crystal, case, method, remark, result
clean Si(111)-2×2 with adatoms, "band of the antisymmetric P-H stretch of PH2 bonded to Si (one mode per cell) at the reacting site after the step PH3(g) → PH2* + H* (at an adatom and the nearest rest atom (bare Si and bare Si)), 1.5 nm² surface cell", DFT-PBEsol, "not checked against measurements; the product may have lower forms; rough, from few k-points", "I_IR per cell (in-plane, x + y) 38 km/mol"
"β-Si3N4(0001) (NH2: 6.0 nm⁻², NH: 6.0 nm⁻²)", "band of the scissor of CH2 bonded to C and Si (one mode per cell) at the reacting site after the step N-H* + Si(nPr)Cl3 → N-Si(nPr)Cl2* + HCl, 1.5 nm² surface cell", rev-vdW-DF2, not checked against measurements; the product may have lower forms, out-of-plane IR intensity per cell 0.7 km/mol